DFT results

crystal, space group, case, method, D(E) averaged from about 0.2 eV below to about 0.2 eV above EF [states/eV per atom]
Ba2 Cd1, I4/mmm, "(110) facet, t_film = 8.9 Å", HSE06, 0.965
O4 Ta1 Zr1, P2₁/c, "(001) facet, t_film = 7.9 Å", LDA, 0.563